a Si dangling bond (backed by three Si) near the interface of SiO2 on Si0.75Ge0.25(001) strained to Si, 0.8 Å into the Si0.75Ge0.25 from interface 2, total charge +1, reaction: Si-H → H in one of that atom's back bonds by HSE (remark: one path at one site in one model; this method missed its lab check) => energy of the transition state relative to the neutral passivated site alone and a hole at the valence edge of Si0.75Ge0.25 1.92 eV